Simulation summary

HSE06 on r²SCAN geometries run on a-InGaZnO4, O atom (bonded to 1 In and 2 Ga; 3.14 Å from the defect) at an O vacancy (charge +2; the missing O was bonded to 1 In, 1 Ga and 1 Zn; nearest metals Zn at 2.0 Å, Ga at 2.3 Å, In at 2.5 Å, Ga at 3.1 Å and Ga at 3.3 Å) (remark: such values missed their lab check; a learned potential made the glass) finished: ¹⁷O C_Q = 5.88 MHz